Calculated properties

[r²SCAN+rVV10] Cs5SnAs2P (P2_1/c, No. 14): volume per atom = 38.4 Å³/atom